Simulation summary

[PW91] HfO7Y2Zr in Cm (remark: doubtful: it includes the strain energy of another functional's geometry): formation energy = -3.59 eV per atom
[DFT (PBE)] CaLi3MnN3 in R-3: formation energy = -0.71 eV per atom
[DFT (PBEsol)] Hf3Si3N8 in P-6 (remark: doubtful): formation energy = -1.18 eV per atom
[r2SCAN meta-GGA] AgCl6CsRbSb in F-43m: formation energy = -1.48 eV per atom